Simulation summary

Formula & Symmetry & System & Method & Surface energy [J/m2] \\
\hline
SnPb$_{2}$SeTe$_{2}$(10$\bar{1}$0) surface & P$\bar{3}$m1, #164 & film thickness 15.4 Å & GGA-PBEsol & 0.4 \\